First-principles data

With PBEsol, we obtain for Ga$_{3}$InO$_{6}$ in R3 a m$_{e}$* of 0.20 m_e.